DFT results

transition-state theory on r2SCAN+rVV10 predicts that the reaction O-H* + Ru(dmpd)2 → O-Ru(dmpd)* + Hdmpd (Ru(dmpd)2 = bis(2,4-dimethylpentadienyl)ruthenium) at a full inhibitor layer of (dimethylamino)trimethylsilane (bound by SiMe3(NMe2) + H* → SiC3H9* + C2H7N; 2.8 per nm²) on a-SiO2 with a surface OH coverage of 4.1 per nm² (1.45 nm² cell, gas at 10 Pa) (remark: not checked against measurements; from a constrained structure, not a true saddle; one patch of a glass that a learned potential made; the slab has a lower form; with estimated vibrations) has a k_B T² d ln k/dT for the reaction from the adsorbed state at 250 °C of 3.20 eV, a log10 of the prefactor of the reaction from the adsorbed state in s⁻¹ at 250 °C of 13.5, a base-10 logarithm of the unimolecular rate constant from the adsorbed state in s⁻¹ at 250 °C of -17.3 and a log10 of the reactive uptake coefficient at 250 °C of -31.6. transition-state theory on r2SCAN+rVV10 predicts that the reaction [C5H9O2]* + Ru(EtCp)2 → EtCp* + [C5H9O2]Ru(EtCp) (Ru(EtCp)2 = bis(ethylcyclopentadienyl)ruthenium) at a full inhibitor layer of pivalic acid (bound by tBuCOOH + NH2* → C5H9O2* + NH3; 3.4 per nm²) on a-Si3N4 slab terminated by NH2 (4.3 nm⁻²) and NH (4.3 nm⁻²) (1.16 nm² cell, gas at 10 Pa) (remark: not checked against measurements; from a constrained structure, not a true saddle; its edge-sharing tetrahedra may be unusually reactive; one patch of a glass that a learned potential made; other bonds change too; the slab has a lower form; with estimated vibrations) has a k_B T² d ln k/dT for the reaction from the adsorbed state at 250 °C of 9.32 eV, a log10 of the prefactor of the reaction from the adsorbed state in s⁻¹ at 250 °C of 12.9, a base-10 logarithm of the unimolecular rate constant from the adsorbed state in s⁻¹ at 250 °C of -76.8 and a log10 of the reactive uptake coefficient at 250 °C of -90.0.